Formula  Case  Theory  Remark  Polarization switching barrier [meV per formula unit]
polar orthorhombic (Pca21) HfO2 with Cd on 3.12% of the cation sites and compensating vacancies on 1.56% of the O sites  stress-free, one quasi-random Hf31CdO63 cell, uniform polarization reversal with the polar and spacer layers swapping roles  r2SCAN+rVV10  not checked against measurements; another path to the same state is lower  102.4